Calculated properties

## (0001) face of beta-Si3N4 carrying 6.0 NH2 sites and 6.0 NH sites per nm², band of the C-C stretch of CH bonded to two C and Hf (the lower in wavenumber of 2 such; one mode per cell) at the reacting site after the step N-H* + HfCp(NMe2)3 → N-Hf(C5H5)(NMe2)2* + HNMe2, in-plane cell area of 1.5 nm²
PBEsol results
remark: such values missed their lab check in r2SCAN+rVV10; the product may have lower forms
harmonic wavenumber: 1139 cm-1

## wurtzite aluminium nitride, boron at the aluminum position adjacent to scandium at the aluminum position, charge 0, C1 symmetry, local vibrational mode: the 2nd highest of 2, mostly of atoms other than the defect's B, in a phonon gap
HSE06 at r2SCAN's lattice results
remark: its lab check passed, but had no case like this
harmonic wavenumber: 598 cm-1

## (OH + H)/Si(100)-(2×1) with one pair on every dimer and all pairs oriented alike along the row, band of the Si-H stretch of SiH bonded to three Si (one mode per cell) at the reacting site before the step O-H* + O-HfCl3* → (O)2HfCl2* + HCl (earlier: HfCl4 binds at O-H and loses Cl as HCl), in-plane cell area of 1.2 nm²
r2SCAN+rVV10 results
harmonic wavenumber: 2186 cm-1
anharmonic wavenumber (Morse estimate): 2108 cm-1
harmonic wavenumber with D in place of H: 1573 cm-1

## hydroxylated α-cristobalite SiO2(101) (single silanols, 4.9 OH/nm²), band of the O-H stretch of weakly hydrogen-bonded OH bonded to Si (the higher in wavenumber of 2 such; 2 modes per cell) at the reacting site before the step O-H* + SiMe3(NMe2) → O-SiMe3* + HNMe2, in-plane cell area of 1.6 nm²
PBEsol results
remark: such values missed their lab check in r2SCAN+rVV10
harmonic wavenumber (intensity-weighted mean): 3589 cm-1

## a-InGaZnO4 surface at a coverage of 6.9 OH/nm², band of the Ga-O stretch of OH bonded to Ga (one mode per cell) at the reacting site after the step O-H* + O-AlCl2* → (O)2AlCl* + HCl (earlier: AlCl3 monomer binds at O-H and loses Cl as HCl), in-plane cell area of 1.2 nm²
r2SCAN+rVV10 results
remark: such values missed their lab check in r2SCAN+rVV10; one small patch, and a learned potential made the glass; other bonds also changed, which the equation doesn't show; the product may have lower forms
harmonic wavenumber: 681 cm-1
harmonic wavenumber with D in place of H: 681 cm-1

## bare Ir(111) surface, band of the skeletal bend at CH bonded to two C and Pt (mixed with the skeletal bend at C bonded to three C; the lower in wavenumber of 2 such; 2 modes per cell) at the reacting site after the step Pt(MeCp)Me3 → Pt(MeCp)Me2* + Me*, in-plane cell area of 1.0 nm²
r2SCAN+rVV10 results
remark: such values missed their lab check in r2SCAN+rVV10; other bonds also changed, which the equation doesn't show; the product may have lower forms
harmonic wavenumber (intensity-weighted mean): 311 cm-1
harmonic wavenumber with D in place of H: 285 cm-1

## bare Mo(110) surface, band of the antisymmetric deformation of CH3 bonded to O (2 modes per cell) at the reacting site before the step OMe* → O* + CH3* (earlier: OMe is adsorbed alone), in-plane cell area of 1.1 nm²
rev-vdW-DF2 results
remark: such values missed their lab check in r2SCAN+rVV10
harmonic wavenumber (intensity-weighted mean): 1423 cm-1

## ferroelectric orthorhombic hafnium dioxide, oxygen vacancy adjacent to an interstitial hydrogen atom, charge -3, at a 3-fold site of O, C1 symmetry, local vibrational mode: the 2nd highest of 3
PBEsol at r2SCAN's lattice results
remark: the structure may be metastable in r2SCAN
harmonic wavenumber: 1163 cm-1

## clean p(2×2)-reconstructed Ge(100) surface with asymmetric dimers, gain peak (mostly the antisymmetric C-H stretch of CH3 bonded to C) in the infrared difference spectrum (after less before, reacting groups only, field normal to the surface, 20 cm-1 line width) of the step Hf(NEtMe)4 → Hf(NEtMe)3* + NEtMe*, in-plane cell area of 1.3 nm²
r2SCAN+rVV10 results
remark: the product may have lower forms
harmonic wavenumber: 3080 cm-1

## hydroxylated α-Al2O3(0001), with 15.3 bridging OH per nm², band of the C-C stretch of CH3 bonded to C (mixed with the rock of CH3 bonded to C; one mode per cell) at the reacting site after the step O-H* + Ru(EtCp)2 → O-Ru(EtCp)* + EtCpH, 1.4 nm² cell
rev-vdW-DF2 results
remark: such values missed their lab check in r2SCAN+rVV10; the product may have lower forms
harmonic wavenumber: 959 cm-1

## wurtzite GaN [P63mc], B on Ga's site next to Mn on Ga's site, charge +2, Cs symmetry, local vibrational mode: the highest of 8 found about its light atoms
HSE06 at r2SCAN's lattice results
harmonic wavenumber: 948 cm-1

## ordered Hf0.5Zr0.5O2 [Pc], fluorine at the oxygen position adjacent to silicon at the hafnium position, polar orthorhombic phase, Hf and Zr in alternate (001) planes, charge +1, at a 3-fold site of O, C1 symmetry, local vibrational mode: the 3rd highest of 3, mostly of atoms other than the defect's Si and F
r²SCAN results
remark: its lab check passed, but had no case like this
harmonic wavenumber: 851 cm-1
harmonic wavenumber (³⁰Si in place of ²⁸Si at the defect's Si): 850 cm-1

## zincblende gallium(III) arsenide [F-43m], boron at the gallium position adjacent to zinc at the gallium position, charge -1, Cs symmetry, local vibrational mode: the 2nd highest of 3
RPBE at r2SCAN's lattice results
harmonic wavenumber (64-site cell, one k-point): 513 cm-1

## bare Ru(0001) surface, band of the skeletal bend at O bonded to Al, C and Ru (mixed with the skeletal bend at Al bonded to C, O and three Ru; rock of CH3 bonded to C; the lower in wavenumber of 2 such; one mode per cell) at the reacting site after the step AlMe2(OiPr) → AlMe(OiPr)* + Me*, in-plane cell area of 1.0 nm²
rev-vdW-DF2 results
remark: such values missed their lab check in r2SCAN+rVV10; the product may have lower forms
harmonic wavenumber: 412 cm-1